Relaxed structures from a DFT study of interstitial P in MgZn7Se8 (F-43m)

They can include metastable forms and reference structures, such as a clean host or a free molecule. Learned potentials proposed many of the starting structures, and made any amorphous part.

A periodic cell (Mg4PSe32Zn28, charge +3), relaxed in HSE06 with forces of up to 0.17 eV/Å left:
65
Lattice="0 11.4043 0 -11.4043 0 0 0 0 11.4043" pbc="T T T"
Mg -5.737 5.674 0.025
Zn -5.71 0.054 0.056
Zn -2.929 2.947 0.061
Zn -11.372 5.741 0.052
P -0.797 0.979 0.971
Se -10.01 1.379 1.386
Se -4.259 1.446 1.445
Se -1.385 4.293 1.428
Se -9.926 7.144 1.431
Se -7.104 9.967 1.399
Se -1.28 10.14 1.351
Se -7.189 4.191 1.455
Se -4.262 7.113 1.53
Zn -2.92 0.054 2.939
Zn -11.359 2.938 2.938
Zn -5.696 2.868 2.87
Zn -8.51 5.706 2.856
Zn -2.794 5.686 2.893
Zn -11.229 8.539 2.912
Zn -5.701 8.589 2.877
Zn -8.504 11.284 2.889
Se -7.188 1.457 4.193
Se -1.418 7.232 4.212
Se -1.38 1.43 4.285
Se -9.892 4.279 4.279
Se -4.236 4.273 4.276
Se -7.069 7.118 4.262
Se -4.216 9.946 4.281
Se -9.948 9.997 4.349
Mg -5.725 0.031 5.667
Zn -11.371 0.054 5.745
Zn -8.512 2.854 5.712
Zn -2.791 2.889 5.693
Zn -5.658 5.699 5.703
Mg -0.043 5.676 5.676
Zn -2.818 8.542 5.726
Zn -8.441 8.555 5.689
Se -9.81 7.029 7.025
Se -9.927 1.433 7.144
Se -4.255 1.526 7.118
Se -7.064 4.26 7.119
Se -4.227 7.132 7.131
Se -1.414 4.21 7.231
Se -7.11 9.968 7.173
Se -1.327 9.954 7.215
Zn -3.054 11.306 8.303
Zn -11.026 8.434 8.442
Zn -2.817 5.719 8.541
Zn -5.691 8.522 8.523
Zn -11.246 2.889 8.559
Zn -5.698 2.871 8.597
Zn -8.444 5.681 8.552
Zn -8.546 11.384 8.555
Se -4.22 4.289 9.948
Se -7.108 1.402 9.971
Se -9.95 4.348 9.991
Se -7.121 7.178 9.961
Se -1.33 7.219 9.951
Se -9.978 9.999 9.992
Se -4.229 10.002 10.002
Se -1.312 1.367 10.12
Mg -1.116 10.109 10.105
Zn -8.522 2.882 11.296
Zn -3.072 8.289 11.297
Zn -8.555 8.558 11.383

A periodic cell (Mg4PSe32Zn28, charge +2, net moment 1 μB), relaxed in HSE06 with forces of up to 0.10 eV/Å left:
65
Lattice="0 11.4043 0 -11.4043 0 0 0 0 11.4043" pbc="T T T"
Mg -11.392 0.063 0.014
Se -1.804 4.482 1.204
Se -4.291 1.401 1.404
Se -7.073 4.273 1.413
Se -9.972 7.112 1.426
Se -4.285 7.259 1.402
Se -7.149 9.973 1.391
Se -1.411 9.985 1.444
Se -9.658 1.464 1.521
P -10.284 3.544 2.144
Zn -5.662 2.856 2.827
Zn -1.104 2.897 2.793
Zn -8.356 5.857 2.763
Zn -5.719 8.598 2.829
Zn 0 8.553 2.825
Zn -2.936 11.307 2.812
Zn -3.028 5.848 2.893
Zn -8.385 11.267 3.028
Se -9.657 4.17 4.225
Se -1.435 7.138 4.206
Se -7.029 1.419 4.268
Se -4.289 4.282 4.282
Se -7.076 7.182 4.305
Se -9.975 9.947 4.278
Se -4.24 9.893 4.26
Se -1.593 1.303 4.386
Mg -11.393 5.676 5.625
Zn -5.69 5.711 5.723
Zn -8.555 8.54 5.733
Zn -2.815 8.52 5.705
Zn -11.334 11.352 5.737
Zn -8.382 2.665 5.824
Zn -2.94 2.876 5.784
Mg -5.628 11.345 5.75
Se -9.973 1.408 7.144
Se -1.414 4.244 7.107
Se -7.146 4.3 7.121
Se -9.971 7.12 7.121
Se -4.261 7.135 7.122
Se -1.412 9.977 7.113
Se -4.242 1.429 7.202
Se -7.154 9.935 7.153
Zn -5.721 2.859 8.498
Zn -0.004 2.858 8.536
Zn -2.807 5.718 8.508
Zn -5.695 8.548 8.546
Zn -11.395 8.556 8.537
Zn -8.577 5.715 8.558
Zn -8.555 11.356 8.552
Zn -2.817 11.385 8.571
Se -4.285 4.284 9.837
Se -7.076 1.38 9.913
Se -7.175 7.166 9.926
Se -1.436 1.476 9.954
Se -9.977 4.258 9.981
Se -1.408 7.135 9.958
Se -9.973 9.973 9.974
Se -4.256 9.971 9.959
Zn -3.026 2.79 11.243
Zn -8.359 2.922 11.236
Mg -5.656 5.756 11.339
Zn -11.381 5.724 11.368
Zn -8.574 8.54 11.375
Zn -2.805 8.587 11.375
Zn -5.691 11.364 11.381

A periodic cell (Mg4PSe32Zn28, charge +1), relaxed in HSE06:
65
Lattice="0 11.4043 0 -11.4043 0 0 0 0 11.4043" pbc="T T T"
Mg -5.718 5.74 0.025
Mg -11.378 0.024 0.079
Zn -5.769 0.069 0.082
Zn -2.837 2.751 0.142
Zn -8.587 2.912 0.053
Zn -8.568 8.566 0.056
Zn -2.993 8.69 0.089
Se -1.461 4.324 1.433
Se -10.021 7.131 1.422
Se -4.328 1.437 1.522
Se -9.963 1.53 1.515
Se -7.183 4.304 1.494
Se -4.277 7.183 1.481
Se -1.442 9.934 1.468
Se -7.166 10.003 1.472
Zn -2.849 11.388 2.812
Zn -8.576 0.047 2.886
Zn -5.742 2.916 2.901
Zn -11.396 2.952 2.902
Zn -8.602 5.716 2.908
Zn -2.869 5.745 2.877
Zn 0 8.547 2.885
Zn -5.749 8.566 2.872
Se -1.404 1.384 4.18
Se -4.309 10.032 4.193
Se -7.206 1.532 4.272
Se -4.263 4.311 4.324
Se -7.117 7.132 4.326
Se -1.502 7.207 4.271
Se -9.976 9.983 4.283
Se -10.043 4.378 4.352
Zn -2.928 2.659 5.57
Zn -2.815 8.777 5.596
Mg -5.77 0.026 5.687
Zn -11.37 0.061 5.679
Zn -8.591 2.954 5.706
Zn -8.58 8.546 5.712
Zn -5.688 5.712 5.752
Mg -0.196 5.788 5.904
Se -1.269 3.739 6.987
Se -9.87 1.384 7.116
Se -4.283 7.462 7.136
Se -1.41 10.102 7.121
Se -4.309 1.436 7.167
Se -7.122 4.326 7.174
Se -9.965 7.204 7.212
Se -7.163 9.937 7.153
P -2.248 6.699 7.942
Zn -11.294 8.77 8.525
Zn -2.86 0.05 8.572
Zn -11.257 2.657 8.644
Zn -5.835 2.751 8.551
Zn -2.848 4.614 8.552
Zn -8.568 5.744 8.58
Zn -8.506 11.389 8.563
Zn -5.789 8.698 8.71
Se -7.212 1.433 10.041
Se -1.454 1.434 10.021
Se -10.009 4.308 9.978
Se -7.175 7.183 9.989
Se -1.432 7.447 9.983
Se -9.89 10.028 10.018
Se -4.323 10.109 10.036
Se -4.416 3.993 10.129
Zn -0.038 5.703 11.4

A periodic cell (Mg4PSe32Zn28, net moment 1 μB), relaxed in HSE06 with forces of up to 0.12 eV/Å left:
65
Lattice="0 11.4043 0 -11.4043 0 0 0 0 11.4043" pbc="T T T"
Se -4.304 1.402 1.394
Se -10.005 1.476 1.438
Se -7.264 4.275 1.415
Se -1.491 4.282 1.407
Se -10.044 7.159 1.367
Se -4.346 7.232 1.382
Se -7.195 10.015 1.372
Se -1.504 9.964 1.402
Zn -5.775 2.804 2.744
Zn -2.886 5.828 2.734
Zn -8.588 0.039 2.821
Zn -0.058 2.868 2.849
Zn -8.672 5.722 2.816
Zn -5.803 8.597 2.822
Zn -0.005 8.626 2.794
Zn -2.91 11.357 2.829
P -4.931 4.683 3.811
Se -1.358 1.276 4.224
Se -7.201 1.475 4.226
Se -10.032 4.264 4.247
Se -7.351 7.283 4.198
Se -1.449 7.266 4.173
Se -4.312 9.941 4.229
Se -9.995 10.015 4.232
Se -3.118 4.547 5.033
Zn -5.939 5.874 5.589
Mg -5.749 0.007 5.665
Zn -8.607 2.871 5.682
Mg -0.141 5.695 5.679
Zn -2.9 8.544 5.676
Zn -8.678 8.616 5.729
Zn -11.385 11.332 5.722
Zn -2.499 2.443 5.984
Se -9.978 1.401 7.121
Se -7.167 4.311 7.077
Se -10.036 7.146 7.126
Se -4.339 7.106 7.071
Se -7.186 9.954 7.133
Se -1.469 9.961 7.118
Se -4.288 1.392 7.191
Se -1.298 4.183 7.365
Zn -5.741 2.891 8.516
Zn -8.608 5.71 8.513
Zn -2.906 5.663 8.511
Zn -5.729 8.534 8.503
Zn -0.051 8.532 8.548
Zn -8.558 11.389 8.546
Zn -2.88 11.349 8.582
Zn -11.292 2.755 8.695
Se -7.156 1.456 9.944
Se -4.301 4.251 9.941
Se -1.497 7.117 9.947
Se -7.2 7.163 9.9
Se -9.99 9.95 9.913
Se -1.491 1.42 9.968
Se -9.972 4.304 10.013
Se -4.342 9.966 9.958
Zn -5.75 0.012 11.365
Zn -8.591 2.847 11.392
Zn -2.895 2.847 11.382
Mg -5.78 5.702 11.38
Zn -0.072 5.707 11.383
Zn -8.594 8.553 11.36
Zn -2.888 8.572 11.354
Mg -0.013 11.394 11.398

A periodic cell (Mg4PSe32Zn28, charge -1), relaxed in HSE06 with forces of up to 0.16 eV/Å left:
65
Lattice="0 11.4043 0 -11.4043 0 0 0 0 11.4043" pbc="T T T"
Mg -11.378 11.391 0.001
Zn -8.53 2.876 0.062
Se -4.398 7.366 1.227
Se -4.303 1.419 1.414
Se -1.508 4.319 1.412
Se -10.043 7.157 1.375
Se -7.224 10.037 1.357
Se -1.497 9.994 1.393
Se -10.01 1.505 1.458
Se -7.192 4.299 1.475
Zn -3.041 5.902 2.613
Zn -8.595 0.056 2.831
Zn -8.659 5.728 2.835
Zn -5.815 8.606 2.788
Zn -0.027 8.626 2.789
Zn -2.903 11.374 2.842
Zn -5.668 2.876 2.87
Zn -0.099 2.893 2.876
P -4.676 4.734 3.786
Se -1.537 7.281 4.08
Se -7.194 1.493 4.224
Se -7.316 7.268 4.202
Se -9.996 10.003 4.229
Se -4.333 9.951 4.214
Se -1.394 1.305 4.272
Se -10.049 4.281 4.257
Se -3.031 4.522 5.299
Zn -5.839 5.789 5.5
Mg -0.423 5.557 5.566
Zn -8.608 2.889 5.682
Zn -8.716 8.546 5.72
Zn -2.917 8.539 5.656
Zn -11.388 11.337 5.708
Mg -5.783 11.392 5.661
Zn -2.511 2.434 6.137
Se -10.143 7.049 7.013
Se -9.957 1.386 7.124
Se -7.154 4.321 7.053
Se -4.336 7.111 7.075
Se -7.218 9.918 7.116
Se -1.463 9.951 7.105
Se -4.335 1.33 7.232
Se -1.191 4.136 7.528
Zn -8.653 5.714 8.438
Zn -5.754 2.891 8.509
Zn -2.892 5.629 8.485
Zn -5.732 8.53 8.489
Zn -0.033 8.488 8.496
Zn -8.543 11.374 8.546
Zn -2.863 11.337 8.579
Zn -11.195 2.694 8.796
Se -4.306 4.241 9.937
Se -1.484 7.123 9.932
Se -7.242 7.16 9.856
Se -9.999 9.932 9.889
Se -4.363 10 9.931
Se -1.484 1.391 9.996
Se -7.166 1.459 9.957
Se -9.903 4.311 10.057
Mg -5.796 5.723 11.344
Zn -2.859 8.639 11.289
Zn -5.741 0.032 11.379
Zn -2.885 2.857 11.397
Zn -0.067 5.702 11.38
Zn -8.601 8.544 11.35

A periodic cell (Mg4PSe32Zn28, net moment 1 μB), relaxed in HSE06 with forces of up to 0.16 eV/Å left:
65
Lattice="0 11.4043 0 -11.4043 0 0 0 0 11.4043" pbc="T T T"
Se -4.302 1.404 1.392
Se -10 1.479 1.429
Se -7.264 4.274 1.404
Se -1.499 4.287 1.411
Se -10.049 7.156 1.364
Se -4.347 7.243 1.364
Se -7.198 10.02 1.362
Se -1.503 9.957 1.401
Zn -5.784 2.799 2.743
Zn -2.914 5.83 2.732
Zn -8.595 0.032 2.818
Zn -0.054 2.871 2.838
Zn -8.666 5.724 2.807
Zn -5.804 8.601 2.811
Zn -0.015 8.614 2.796
Zn -2.908 11.358 2.824
P -4.928 4.683 3.787
Se -1.35 1.277 4.215
Se -7.205 1.467 4.223
Se -10.022 4.263 4.237
Se -7.346 7.286 4.194
Se -1.461 7.252 4.169
Se -4.306 9.936 4.219
Se -9.998 10.006 4.23
Se -3.163 4.533 5.066
Zn -5.925 5.881 5.583
Mg -5.739 0.008 5.658
Zn -8.604 2.87 5.678
Mg -0.128 5.692 5.674
Zn -2.898 8.544 5.677
Zn -8.67 8.618 5.725
Zn -11.379 11.332 5.718
Zn -2.485 2.438 5.976
Se -9.976 1.401 7.118
Se -7.159 4.311 7.064
Se -10.028 7.146 7.119
Se -4.339 7.115 7.077
Se -7.181 9.959 7.127
Se -1.462 9.96 7.116
Se -4.279 1.393 7.187
Se -1.29 4.179 7.36
Zn -5.734 2.891 8.505
Zn -8.601 5.707 8.505
Zn -2.897 5.664 8.505
Zn -5.731 8.542 8.505
Zn -0.042 8.532 8.543
Zn -8.554 11.39 8.539
Zn -2.875 11.351 8.577
Zn -11.287 2.754 8.696
Se -7.151 1.455 9.933
Se -4.292 4.25 9.931
Se -1.491 7.121 9.94
Se -7.204 7.168 9.895
Se -9.985 9.953 9.909
Se -1.488 1.42 9.966
Se -9.97 4.308 10.009
Se -4.34 9.973 9.951
Zn -2.884 8.578 11.341
Zn -5.747 0.016 11.361
Zn -8.588 2.846 11.379
Zn -2.892 2.848 11.38
Mg -5.779 5.702 11.365
Zn -0.076 5.705 11.382
Zn -8.597 8.552 11.359
Mg -0.012 11.39 11.395

A periodic cell (Mg4PSe32Zn28, charge -3), relaxed in HSE06 with forces of up to 0.19 eV/Å left:
65
Lattice="0 11.4043 0 -11.4043 0 0 0 0 11.4043" pbc="T T T"
Zn -5.715 0.04 0.004
Zn -2.869 2.89 0.015
Zn -0.018 5.702 0.06
Mg -5.774 5.653 0.409
Se -7.508 3.908 0.973
Se -10.068 1.408 1.433
Se -4.301 1.471 1.433
Se -4.158 7.419 1.354
Se -7.152 10.016 1.393
Se -1.505 4.334 1.468
Se -9.914 7.084 1.451
Se -1.417 9.992 1.494
Zn -8.57 0.034 2.822
Zn -11.397 2.95 2.839
Zn -5.805 3.055 2.755
Zn -8.153 5.643 2.755
Zn -0.011 8.469 2.849
Zn -2.853 0.067 2.87
Zn -5.738 8.544 2.895
P -5.82 5.336 3.006
Zn -3.309 5.602 2.967
Se -7.153 1.482 4.193
Se -9.859 4.326 4.169
Se -1.53 7.113 4.204
Se -10.039 10.02 4.232
Se -1.295 1.387 4.274
Se -4.214 10.009 4.267
Se -7.291 7.501 4.448
Se -3.861 3.861 4.627
Zn -5.613 5.598 5.332
Mg -11.37 5.731 5.625
Mg -5.659 0.103 5.681
Zn -8.532 2.895 5.652
Zn -2.846 8.534 5.697
Zn -11.375 11.378 5.707
Zn -8.653 8.798 5.814
Zn -2.483 2.649 5.997
Se -7.081 4.331 7.047
Se -9.959 1.437 7.109
Se -4.301 7.083 7.059
Se -1.417 9.975 7.142
Se -9.948 7.189 7.157
Se -7.081 10.029 7.191
Se -4.211 1.446 7.261
Se -1.322 4.342 7.261
Zn -8.49 5.717 8.532
Zn -5.704 8.472 8.535
Zn -8.542 11.389 8.518
Zn -11.391 2.832 8.556
Zn -5.694 2.956 8.558
Zn -2.912 5.716 8.572
Zn -0.01 8.518 8.56
Zn -2.86 11.368 8.59
Se -7.111 1.38 9.861
Se -10.064 4.34 9.879
Se -9.945 9.944 9.927
Se -4.312 9.991 9.946
Se -1.462 1.455 9.955
Se -4.307 4.334 10.043
Se -7.097 7.099 10.015
Se -1.431 7.145 9.986
Zn -8.853 2.596 11.071
Zn -2.783 8.7 11.347
Zn -8.55 8.52 11.396
Mg -0.03 11.364 11.375

A periodic cell (Mg4PSe32Zn28, charge -2, net moment 1 μB), relaxed in HSE06:
65
Lattice="0 11.4043 0 -11.4043 0 0 0 0 11.4043" pbc="T T T"
Zn -11.376 5.755 0.04
Mg -5.711 5.589 0.449
Se -7.527 3.959 1.023
Se -10.07 1.396 1.423
Se -4.29 1.412 1.399
Se -1.453 4.322 1.404
Se -4.185 7.382 1.413
Se -7.155 10.016 1.377
Se -9.88 7.069 1.473
Se -1.423 9.963 1.458
Zn -5.964 2.77 2.62
Zn -8.592 -0.001 2.809
Zn -2.846 0.009 2.83
Zn -11.39 2.936 2.827
Zn -2.931 5.78 2.805
Zn -11.306 8.553 2.805
Zn -8.1 5.527 2.915
Zn -5.722 8.637 2.879
P -5.694 4.938 3.15
Se -7.213 1.398 4.234
Se -1.374 1.42 4.232
Se -9.897 4.297 4.208
Se -1.387 7.272 4.2
Se -4.212 10.004 4.271
Se -10.022 10.056 4.265
Se -7.246 7.457 4.361
Se -3.55 4.621 4.818
Zn -5.773 5.695 5.438
Mg -5.715 0.014 5.707
Zn -0.025 0.014 5.696
Zn -8.562 2.87 5.675
Mg -0.043 5.706 5.656
Zn -2.847 8.526 5.712
Zn -2.671 2.697 5.83
Zn -8.656 8.72 5.78
Se -9.985 1.427 7.117
Se -7.112 4.324 7.065
Se -4.326 7.154 7.121
Se -1.43 9.997 7.134
Se -4.27 1.48 7.187
Se -9.958 7.163 7.157
Se -7.127 9.956 7.206
Se -1.388 4.261 7.264
Zn -2.878 0.007 8.538
Zn -2.911 5.727 8.549
Zn -0.014 8.532 8.544
Zn -8.571 11.368 8.506
Zn -11.402 2.832 8.569
Zn -5.719 2.954 8.565
Zn -8.491 5.737 8.558
Zn -5.703 8.497 8.608
Se -7.139 1.382 9.859
Se -1.488 1.458 9.944
Se -10.057 4.339 9.884
Se -9.939 9.917 9.931
Se -4.292 10.019 9.95
Se -4.305 4.325 10.024
Se -1.433 7.147 9.977
Se -7.074 7.071 10.051
Zn -8.859 2.606 11.087
Zn -2.809 8.658 11.343
Mg -0.045 11.354 11.343
Zn -5.727 0.021 11.373
Zn -2.887 2.885 11.394
Zn -8.55 8.483 11.394

A periodic cell (Mg4PSe32Zn28, charge +3), relaxed in DD-RSH-CAM:
65
Lattice="0 11.4043 0 -11.4043 0 0 0 0 11.4043" pbc="T T T"
Zn -5.711 0.048 0.048
Mg -5.746 5.67 0.025
Zn -11.372 5.75 0.05
Zn -2.929 2.948 0.06
P -0.803 0.969 0.963
Se -1.282 10.134 1.34
Se -10.017 1.367 1.37
Se -4.264 1.44 1.44
Se -1.378 4.294 1.424
Se -9.925 7.146 1.433
Se -7.102 9.965 1.403
Se -7.191 4.193 1.453
Se -4.278 7.095 1.532
Zn -2.921 0.052 2.94
Zn -11.354 2.934 2.936
Zn -5.695 2.869 2.87
Zn -8.511 5.707 2.858
Zn -2.792 5.684 2.895
Zn -11.231 8.542 2.913
Zn -5.697 8.591 2.883
Zn -8.513 11.281 2.889
Se -7.191 1.454 4.192
Se -1.414 7.224 4.22
Se -1.376 1.423 4.29
Se -9.9 4.279 4.279
Se -4.237 4.276 4.278
Se -7.064 7.116 4.261
Se -4.218 9.953 4.297
Se -9.951 9.994 4.358
Mg -5.734 0.033 5.663
Zn -8.512 2.858 5.712
Zn -2.79 2.892 5.689
Zn -5.656 5.702 5.706
Mg -0.037 5.677 5.676
Zn -2.814 8.543 5.735
Zn -8.435 8.553 5.687
Zn -11.37 0.052 5.753
Se -9.804 7.023 7.02
Se -9.924 1.436 7.147
Se -4.269 1.526 7.1
Se -7.06 4.257 7.118
Se -4.229 7.134 7.136
Se -1.409 4.219 7.223
Se -7.105 9.97 7.17
Se -1.327 9.959 7.23
Zn -3.069 11.315 8.294
Zn -11.015 8.429 8.434
Zn -8.439 5.678 8.55
Zn -2.811 5.728 8.543
Zn -5.685 8.531 8.53
Zn -11.244 2.895 8.558
Zn -5.694 2.876 8.597
Zn -8.544 11.384 8.555
Se -7.107 1.405 9.968
Se -4.222 4.301 9.954
Se -9.954 4.356 9.991
Se -7.117 7.177 9.962
Se -1.327 7.234 9.954
Se -9.98 9.999 9.993
Se -4.217 10.005 10.007
Se -1.309 1.356 10.12
Mg -1.116 10.102 10.096
Zn -8.525 2.885 11.29
Zn -3.083 8.278 11.308
Zn -8.552 8.559 11.385

A periodic cell (Mg4PSe32Zn28, charge +2, net moment 1 μB), relaxed in DD-RSH-CAM:
65
Lattice="0 11.4043 0 -11.4043 0 0 0 0 11.4043" pbc="T T T"
Mg -11.392 0.063 0.008
Se -1.804 4.49 1.197
Se -4.279 1.4 1.407
Se -7.055 4.28 1.407
Se -9.976 7.111 1.433
Se -4.297 7.266 1.397
Se -7.159 9.986 1.391
Se -1.405 9.994 1.442
Se -9.697 1.466 1.522
P -10.257 3.559 2.13
Zn -5.655 2.856 2.83
Zn -1.12 2.899 2.791
Zn -8.354 5.853 2.767
Zn -5.732 8.601 2.83
Zn 0.001 8.557 2.829
Zn -2.931 11.305 2.825
Zn -3.032 5.857 2.888
Zn -8.391 11.279 3.034
Se -9.696 4.169 4.222
Se -1.43 7.131 4.207
Se -7.009 1.41 4.278
Se -4.279 4.28 4.286
Se -7.076 7.172 4.309
Se -9.974 9.946 4.284
Se -4.245 9.885 4.264
Se -1.578 1.299 4.39
Mg -11.393 5.681 5.626
Zn -5.686 5.709 5.726
Zn -8.555 8.535 5.735
Zn -2.81 8.517 5.707
Zn -11.335 11.356 5.735
Zn -8.39 2.657 5.813
Zn -2.933 2.864 5.788
Mg -5.619 11.338 5.756
Se -9.974 1.404 7.145
Se -1.407 4.246 7.098
Se -7.158 4.298 7.107
Se -9.976 7.113 7.119
Se -4.255 7.131 7.123
Se -1.41 9.977 7.114
Se -4.245 1.425 7.209
Se -7.156 9.939 7.153
Zn -5.732 2.858 8.493
Zn -0.001 2.857 8.533
Zn -2.8 5.718 8.505
Zn -5.694 8.547 8.544
Zn -11.395 8.557 8.536
Zn -8.577 5.712 8.555
Zn -8.555 11.356 8.557
Zn -2.811 11.383 8.574
Se -4.297 4.291 9.828
Se -7.077 1.378 9.92
Se -7.177 7.165 9.927
Se -1.431 1.479 9.959
Se -9.977 4.252 9.98
Se -1.402 7.135 9.957
Se -9.976 9.974 9.979
Se -4.256 9.968 9.96
Zn -3.031 2.797 11.235
Zn -8.356 2.919 11.24
Mg -5.652 5.762 11.331
Zn -11.376 5.724 11.367
Zn -8.576 8.539 11.379
Zn -2.8 8.589 11.374
Zn -5.686 11.365 11.383

A periodic cell (Mg4PSe32Zn28, charge +1), relaxed in DD-RSH-CAM:
65
Lattice="0 11.4043 0 -11.4043 0 0 0 0 11.4043" pbc="T T T"
Mg -5.721 5.743 0.029
Mg -11.38 0.028 0.078
Zn -5.773 0.073 0.086
Zn -2.843 2.754 0.146
Zn -8.591 2.917 0.055
Zn -8.57 8.564 0.056
Zn -2.999 8.688 0.087
Se -1.462 4.328 1.429
Se -10.027 7.126 1.417
Se -4.331 1.436 1.53
Se -9.971 1.526 1.51
Se -7.179 4.312 1.49
Se -4.284 7.175 1.477
Se -1.432 9.933 1.455
Se -7.167 10 1.473
Zn -2.848 11.378 2.808
Zn -8.576 0.048 2.886
Zn -5.743 2.921 2.905
Zn -11.395 2.959 2.9
Zn -8.603 5.721 2.908
Zn -2.868 5.744 2.876
Zn 0.001 8.543 2.885
Zn -5.75 8.564 2.874
Se -1.401 1.38 4.169
Se -4.318 10.036 4.204
Se -7.201 1.527 4.28
Se -4.261 4.315 4.329
Se -7.113 7.127 4.331
Se -1.498 7.2 4.279
Se -9.976 9.981 4.283
Se -10.051 4.391 4.359
Zn -2.925 2.655 5.562
Zn -2.813 8.776 5.601
Mg -5.769 0.03 5.689
Zn -11.368 0.067 5.677
Zn -8.59 2.961 5.704
Zn -8.58 8.543 5.711
Zn -5.673 5.721 5.765
Mg -0.193 5.788 5.902
Se -1.249 3.735 6.967
Se -9.86 1.38 7.113
Se -7.15 9.935 7.143
Se -1.41 10.109 7.121
Se -4.315 1.437 7.164
Se -7.118 4.329 7.174
Se -9.973 7.197 7.208
Se -4.272 7.456 7.153
P -2.241 6.699 7.934
Zn -2.841 4.588 8.546
Zn -11.299 8.769 8.524
Zn -2.859 0.056 8.572
Zn -11.249 2.653 8.642
Zn -5.839 2.753 8.557
Zn -8.568 5.744 8.579
Zn -8.502 11.378 8.563
Zn -5.787 8.697 8.715
Se -7.22 1.432 10.045
Se -1.451 1.436 10.027
Se -10.014 4.311 9.976
Se -7.17 7.176 9.996
Se -1.449 7.439 9.971
Se -9.901 10.032 10.027
Se -4.324 10.118 10.038
Se -4.426 4.009 10.139
Zn -0.051 5.713 11.384

A periodic cell (Mg4PSe32Zn28, net moment 1 μB), relaxed in DD-RSH-CAM with forces of up to 0.13 eV/Å left:
65
Lattice="0 11.4043 0 -11.4043 0 0 0 0 11.4043" pbc="T T T"
Se -4.295 1.391 1.386
Se -10.006 1.472 1.432
Se -7.262 4.277 1.411
Se -1.49 4.282 1.408
Se -10.045 7.148 1.361
Se -4.344 7.217 1.39
Se -7.192 10.019 1.367
Se -1.499 9.955 1.394
Zn -5.787 2.772 2.722
Zn -2.854 5.836 2.743
Zn -8.586 0.037 2.82
Zn -0.06 2.867 2.848
Zn -8.667 5.723 2.82
Zn -11.392 8.632 2.786
Zn -5.805 8.592 2.821
Zn -2.908 11.348 2.827
P -4.954 4.673 3.807
Se -1.367 1.279 4.218
Se -7.197 1.465 4.235
Se -10.035 4.268 4.249
Se -7.361 7.294 4.207
Se -1.429 7.277 4.177
Se -4.318 9.94 4.232
Se -9.995 10.023 4.237
Se -3.156 4.551 5.037
Zn -5.942 5.894 5.605
Mg -5.748 0.005 5.668
Zn -8.607 2.873 5.681
Mg -0.14 5.693 5.678
Zn -2.898 8.546 5.678
Zn -8.687 8.623 5.74
Zn -11.389 11.336 5.722
Zn -2.49 2.448 5.99
Se -9.976 1.401 7.118
Se -7.167 4.312 7.074
Se -10.044 7.138 7.124
Se -4.343 7.116 7.079
Se -7.181 9.96 7.133
Se -1.47 9.963 7.122
Se -4.296 1.396 7.184
Se -1.285 4.184 7.367
Zn -5.74 2.895 8.512
Zn -8.607 5.71 8.512
Zn -2.905 5.66 8.499
Zn -5.732 8.541 8.511
Zn -8.557 11.393 8.548
Zn -0.052 8.533 8.553
Zn -2.885 11.354 8.58
Zn -11.281 2.753 8.7
Se -7.154 1.456 9.942
Se -4.302 4.256 9.943
Se -1.502 7.114 9.943
Se -7.198 7.159 9.907
Se -9.994 9.957 9.919
Se -1.488 1.418 9.967
Se -9.967 4.308 10.013
Se -4.34 9.965 9.957
Zn -5.748 0.01 11.357
Zn -8.59 2.844 11.389
Zn -2.893 2.849 11.379
Mg -5.778 5.701 11.38
Zn -0.074 5.704 11.376
Zn -8.593 8.552 11.36
Zn -2.893 8.563 11.354
Mg -0.017 11.395 11.397

A periodic cell (Mg4PSe32Zn28, charge -1), relaxed in DD-RSH-CAM:
65
Lattice="0 11.4043 0 -11.4043 0 0 0 0 11.4043" pbc="T T T"
Mg -11.382 11.391 -0.001
Zn -8.526 2.872 0.066
Se -4.398 7.365 1.215
Se -4.303 1.412 1.41
Se -1.506 4.321 1.41
Se -10.042 7.152 1.367
Se -7.223 10.042 1.357
Se -1.489 9.993 1.388
Se -10.017 1.503 1.452
Se -7.181 4.298 1.478
Zn -3.025 5.913 2.613
Zn -8.595 0.059 2.83
Zn -8.659 5.725 2.836
Zn -5.816 8.6 2.786
Zn -0.011 8.632 2.782
Zn -2.903 11.372 2.839
Zn -5.666 2.86 2.871
Zn -0.107 2.891 2.875
P -4.675 4.739 3.783
Se -1.524 7.293 4.078
Se -7.193 1.487 4.233
Se -7.319 7.269 4.208
Se -9.994 10.011 4.23
Se -4.337 9.951 4.216
Se -1.401 1.304 4.271
Se -10.06 4.283 4.26
Se -3.041 4.516 5.295
Zn -5.834 5.799 5.516
Mg -0.436 5.556 5.567
Zn -8.612 2.892 5.682
Zn -8.722 8.546 5.724
Zn -2.919 8.538 5.658
Zn -11.39 11.337 5.71
Mg -5.785 11.388 5.662
Zn -2.497 2.434 6.147
Se -10.154 7.042 7.009
Se -9.956 1.384 7.122
Se -7.149 4.321 7.054
Se -4.343 7.122 7.089
Se -7.22 9.92 7.113
Se -1.468 9.952 7.105
Se -4.344 1.331 7.22
Se -1.171 4.131 7.536
Zn -8.659 5.71 8.434
Zn -5.752 2.893 8.509
Zn -2.893 5.623 8.466
Zn -5.738 8.539 8.5
Zn -0.038 8.486 8.497
Zn -8.542 11.375 8.549
Zn -2.865 11.344 8.577
Zn -11.18 2.686 8.808
Se -4.306 4.249 9.94
Se -1.494 7.116 9.928
Se -7.245 7.152 9.856
Se -10.005 9.932 9.893
Se -4.361 10.004 9.928
Se -1.48 1.392 9.999
Se -7.167 1.459 9.959
Se -9.897 4.312 10.065
Mg -5.797 5.723 11.343
Zn -8.598 8.545 11.35
Zn -2.854 8.642 11.281
Zn -5.741 0.031 11.375
Zn -2.886 2.858 11.397
Zn -0.07 5.701 11.372
